Simulation summary

Task: estimate the DFT-LDA result for polar orthorhombic ZrO2 (space group 29) with cation-site Be at 3.12% and compensating O vacancies on 1.56% of the O sublattice ((001) film at -2% biaxial strain, one quasi-random Zr31BeO63 cell, single domain, axis 1 the long one and 3 along the polarization as counted from fluorite) (remark: not checked against measurements; functionals disagree widely).
Answer: effective piezoelectric coefficient d33,f of a clamped film along the film normal -3.53 pm/V

Q: What does PBEsol ΔSCF on r2SCAN+rVV10 geometries give for a C atom (bonded to 2 H, C and Al; one of 2 alike) of intact adsorbed AlEt3 on clean Cu(111) (coverage 1.14 per nm²) (remark: its lab check passed, but had no case like this)?
A: The BE(C 1s) relative to the Fermi edge with single-line experimental calibration is 283.12 eV.

Q: What does DFT (r2SCAN) give for Si-terminated fluorite CoSi2(111) with 8.2 F atoms per nm², deposited at random and annealed (mean of 2 samples, cut with its top layer 0.77 Å above the next (Co) layer, 147 Å² surface cell) (remark: not checked against measurements)?
A: The share of surface-reflected electrons that conserve k∥ is 0.60 and the fraction of electrons undergoing interband reflection is 0.49.

Q: What does transition-state theory on ωB97M-V//r2SCAN+rVV10 give for the reaction [C6H5S]* + Hf(NMe2)4 → NMe2* + [C6H5S]Hf(NMe2)3 (Hf(NMe2)4 = tetrakis(dimethylamido)hafnium) at a full inhibitor layer of benzenethiol (bound by PhSH + OH* → C6H5S* + H2O; 4.2 per nm²), less one molecule per cell, on amorphous HfO2 surface with an OH density of 6.7 nm⁻² (1.19 nm² cell, gas at 10 Pa) (remark: not checked against measurements; from a constrained structure, not a true saddle; one patch of a glass that a learned potential made; the separated products may be too high; the true top may be higher; with estimated vibrations)?
A: The log10 of the net rate per site in s⁻¹ at 150 °C, ignoring competing reactions is 3.0, the log10 of the net rate per site in s⁻¹ at 250 °C, ignoring competing reactions is 1.8 and the log10 of the net rate per site in s⁻¹ at 350 °C, ignoring competing reactions is 0.6.

Task: estimate the rev-vdW-DF2 result for atomic oxygen incorporated interstitially just below the Si-terminated (10-12) facet of NbSi2 (1.0 O atoms/nm², most stable site 2.15 to 4.3 Å deep) (remark: this method missed its lab check on pure metals).
Answer: absorption energy (O referenced to gas-phase H2O − H2, negative = exothermic) 1.23 eV and ΔE relative to on-surface O 2.78 eV

Q: What does rev-vdW-DF2 give for WO2(C2H4)Cl adsorbed on W(110) (remark: some starts fell apart, so it may be short-lived)?
A: The shortest bond between an W atom of the adsorbate and an W atom of the surface is 2.48 angstrom, the shortest interfacial C–W bond, adsorbate C to surface W is 2.24 angstrom, the shortest interfacial H–W bond, adsorbate H to surface W is 2.10 angstrom, the shortest interfacial O–W bond, adsorbate O to surface W is 2.09 angstrom, the adsorbate W–C bond length is 2.29 angstrom and the adsorbate W–H bond length is 2.00 angstrom.

Q: What does rev-vdW-DF2 give for the surface reaction SiH2Cl* → SiH2* + Cl* on the Si-terminated MnP-type RhSi(011) surface (axes b < a < c) (remark: not checked against measurements)?
A: The reaction energy relative to isolated adsorbed species, without coadsorbate interactions is -0.14 eV.

Task: estimate the rev-vdW-DF2 result for O2 adsorbed on Ir(111) precovered with 1.9 (EtCp) per nm² (1.61 nm² cell) (remark: this method missed its lab check on clean surfaces; the clean surface's cell may differ in width).
Answer: ΔΔE_ads vs. clean surface (positive = weaker binding) -0.10 eV

Q: What does PBEsol ΔSCF on r2SCAN+rVV10 geometries give for a C atom (in C6H5S; bonded to H and 2 C, and to Ru of the surface; C-C 1.41 to 1.44 Å, C-surface Ru 2.36 Å) of reacted PhSH (split into C6H5S (on O and Ru) and H (on Ru)) on Ru(0001) with a quarter monolayer of atomic oxygen adsorbed at hcp hollows in a (2×2) arrangement (coverage 0.99 per nm²) (remark: its lab check passed, but had no case like this; other products may be lower)?
A: The BE(C 1s) relative to the Fermi edge with single-line experimental calibration is 284.45 eV.

Task: estimate the HSE06 ΔSCF on r2SCAN+rVV10 geometries result for a surface Ga atom (bonded to 3 As, and to C of the adsorbate; 0.1 Å below the adsorbate-free surface's top heavy atom) beside reacted ZnEt2 (split into C2H5Zn (on As) and C2H5 (on Ga)) on GaAs(110) (clean surface) (coverage 0.74 per nm²) (remark: its lab check passed, but had no case like this; other products may be lower).
Answer: ΔE_B(Ga 2p3/2) relative to the substrate line -0.36 eV

Q: What does r2SCAN-D4/SMD//B3LYP-D4 with no outer waters and a literature proton hydration energy give for the aqueous equilibrium [VO(H3SiO4)(OH)(H2O)3]⁺ ⇌ [VO(H3SiO4)(OH)2] + 2 H2O + H⁺ (ligand, in any protonation state: silicate) (remark: the same calculation in ωB97M-V/SMD missed its lab check; the method's mean absolute error on like measurements is 4.0 log units)?
A: The −log₁₀ K_a (T = 25 °C) is -8.1.

Q: What does rev-vdW-DF2//r2SCAN+rVV10 give for the reaction N(surface) + O2(g) → 2 O(surface) + 1/2 N2(g) on initially bare TiN(100), after replacing 1.4 N per nm² by 2 O each (0.71 nm² cell) (remark: not checked against measurements; a rebuilt layer, which a real surface needn't reach)?
A: The avg. reaction energy, zero to current coverage is -5.35 eV.

Task: estimate the DFT (r2SCAN) result for an O atom (bonded to 1 In and 2 Ga at 1.81 to 2.23 Å) in amorphous phase of In-Ga-Zn-O with 2:2:1 cation stoichiometry (defect-free, quenched sample 8) (remark: such values missed their lab check; a learned potential made the glass).
Answer: ¹⁷O NMR quadrupolar coupling parameter C_Q -4.96 MHz and electric field gradient asymmetry parameter 0.86

Q: What does DFT (r2SCAN) give for cleavage through a sheet of As on Rh sites in the (111) plane of Rh (space group Fm-3m) (4.0 As per nm² or 1 per 4 primitive cells of the plane, neutral cell, cut between atomic planes 2.19 Å apart)?
A: The ideal work of separation (rigid, fully separated) is 3.773 J/m^2.

Task: estimate the DFT-LDA result for wurtzite ZnO alloyed with Mg at 16.7% of the cation sites ((0001) film at 0% biaxial strain, one quasi-random Zn40Mg8O48 cell) (remark: the same calculation in HSE06 missed its lab check).
Answer: calculated energy gap (counting any defect levels) 1.21 eV

Q: What does DFT (PBEsol) give for ZrO2 (Pca2₁) doped with Ti at 18.8% of the cation sublattice (stress-free, one quasi-random Zr26Ti6O64 cell, single domain, axis 1 the long one and 3 along the polarization as counted from fluorite) (remark: not checked against measurements; functionals disagree widely)?
A: The piezoelectric coefficient e33 is -2.81 C/m2.

Q: What does HSE06+D3(BJ)//r2SCAN+rVV10 give for Cu6/(OH + H)/Si(100)-(2×1) (one pair on each dimer, all OH on the same side of the row) (unreacted with the surface) (remark: the same calculation in r2SCAN+rVV10 missed its lab check; an atom lies within the surface; rests on an intact structure that is metastable against reacting with the surface; the flat form isn't level)?
A: The energy of the heaped or upright form less the flat-lying form is -0.01 eV.

Task: estimate the ωB97M-V//ωB97X-D3(BJ) result for the gas-phase reaction CF2I2⁻ → CF2I⁻ + I (remark: not checked against measurements).
Answer: reaction energy for dissociation at 0 K 1.09 eV

Q: What does r2SCAN with HSE06 band edges give for a Sn-for-Al substitution (Sn(Al)) in wurtzite aluminium nitride (space group P63mc) (remark: this method missed its lab check)?
A: The highest thermodynamically stable charge state is 1 e and the lowest stable charge state q is -1 e.

Task: estimate the RPBE//rev-vdW-DF2 result for the surface reaction HCOOH_ads → CHOH_ads + O_ads on Mo(110) with 5.3 × 10¹⁴ cm⁻² of preadsorbed Br (1.12 nm² cell) (remark: the barrier may be too high, as the path starts above the reactants' lowest state).
Answer: transition-state destabilisation relative to the clean surface, both energies referenced to the gas (positive = less stable) 0.73 eV

Task: estimate the rev-vdW-DF2 result for EtCp adsorbed on Si-terminated IrSi(011) (axes b < a < c).
Answer: shortest interfacial C–Si bond, adsorbate C to surface Si 1.93 angstrom, shortest interfacial C–Ir bond, adsorbate C to surface Ir 2.24 angstrom and largest C-C bond length inside the adsorbate 1.54 angstrom

Task: estimate the DFT (PBEsol) result for NaCl-type Ga0.75Sc0.25N with Lu substituting 16.7% of the cations (stress-free, one quasi-random Ga28Sc12Lu8N48 cell) (remark: the same calculation in r2SCAN+rVV10 missed its lab check).
Answer: energy relative to the wurtzite phase 244.9 meV per formula unit

Q: What does r2SCAN on r2SCAN+rVV10 geometries give for one He atom in organosilica glass (SiCOH) with Si:CH3 = 3:1 (model composition Si30C10O55H30) (remark: not checked against measurements; the glass is a bond-switching model)?
A: The E_sol (most stable site, vs. free gas, < 0 if bound, median of 5 cells) is 0.00 eV.

Task: estimate the r2SCAN+rVV10 result for AlN:Lu (33.3 cat%), layered hexagonal structure with the layers fixed flat (clamped to the wurtzite phase's (0001) plane at +1% biaxial strain, one quasi-random Al32Lu16N48 cell) (remark: not checked against measurements).
Answer: cell length a 3.344 angstrom and c lattice parameter 4.633 angstrom

Task: estimate the r2SCAN+rVV10 result for bixbyite-structure Y2O3(111) fluorinated to 3.1 F per nm² (1.94 nm² cell).
Answer: vacuum-referenced valence-band maximum (VBM) of the slab -6.06 eV and conduction band minimum of the slab relative to vacuum -1.80 eV

Q: What does PBEsol ΔSCF on r2SCAN+rVV10 geometries give for an F atom (bonded to Si of the surface) of reacted HF (split into F (on Si) and H (on N)) on clean β-Si3N4(0001) surface (coverage 0.67 per nm²) (remark: its lab check passed, but had no case like this; the surface is metastable, as it has a lower form; other products may be lower)?
A: The F 1s XPS peak position on a binding-energy scale zeroed at the adsorbate-free surface's vacuum level and calibrated with one measured line is 691.62 eV.

Task: estimate the r2SCAN+rVV10 result for ZrO2 (Pca2₁) doped with Ge at 9.38% of the cation sublattice (stress-free, one quasi-random Zr29Ge3O64 cell, single domain, axis 1 the long one and 3 along the polarization as counted from fluorite) (remark: not checked against measurements; the polar phase is strongly distorted).
Answer: effective piezoelectric coefficient d33,f of a clamped film along c -6.60 pm/V

Q: What does r2SCAN+SOC + Boltzmann transport with a constant relaxation time give for CdRuY4 (space group F-43m) (r2SCAN structure) (remark: the same calculation in r2SCAN missed its lab check on Hall coefficients for a constant mean free path)?
A: The ordinary R_H (295 K, B → 0) is 4.83 ×10⁻¹⁰ m³/C.

Q: What does PBEsol on r2SCAN geometries give for the intrinsic stacking fault (ISF) on (111) in gallium(III) antimonide (space group F-43m) (with 2×10²⁰ free holes per cm³) (remark: not checked against measurements)?
A: The fault energy per unit area is 44.7 mJ/m².

Q: What does DFT (r2SCAN) give for an O atom (bonded to 4 Zn; 2.92 Å from the defect) at interstitial H (charge +1; as a hydroxyl; nearest metals Zn at 2.3 Å, Zn at 2.4 Å, Zn at 2.4 Å, Zn at 2.6 Å and Zn at 2.7 Å) in amorphous phase of In-Ga-Zn-O with 1:1:4 cation stoichiometry (remark: such values missed their lab check; a learned potential made the glass; includes a lasting rearrangement of the glass)?
A: The ¹⁷O NMR quadrupolar coupling parameter C_Q is 3.15 MHz and the electric field gradient asymmetry parameter is 0.46.

Q: What does DD-PBE0 on HSE06 geometries give for antisite Zn on the Ga sublattice (Zn(Ga)) in indium gallium zinc oxide (space group P2/m) (Ga and Zn ordered in rows, charge +1, spin 1, about Cs symmetry)?
A: The summed spin population Σρ(Ga) is -0.02 electrons, the summed spin population Σρ(In) is -0.01 electrons, the summed spin population Σρ(O) is 1.99 electrons and the summed spin population Σρ(Zn) is 0.04 electrons.

Q: What does HSE06 ΔSCF on r2SCAN geometries give for a Ga atom (neighbours O at 1.83, 1.84, 1.86 and 1.88 Å; nearest metal Zn at 2.88 Å) in amorphous phase of In-Ga-Zn-O with 3:2:1 cation stoichiometry (defect-free, quenched sample 1) (remark: not checked against measurements; a learned potential made the glass)?
A: The ΔE_B(Ga 2p) with respect to the pristine-film Ga average is 0.04 eV.